Computed values

the Mg2CdHgTe4(11-20) surface [P3m1, trigonal] (film 11.4 angstroms in thickness) was studied in DFT (PBEsol), where its ionisation energy equals 5.4 eV.
Within SG4, the (010) surface of MgZn3S4 [Cm] (7.7 Å film) is found to have an ionisation energy of 6.1 eV.
Within DFT (PBEsol), the Cs2NiCl5(100) surface [I4mm, tetragonal] (film 10.8 angstroms in thickness) is found to have an ionisation energy of 6.1 eV.
the SrGaAlSe4(101) surface [P4/nbm, tetragonal] (film 7.2 angstroms in thickness) was studied in HSE12, where its ionisation energy equals 6.5 eV.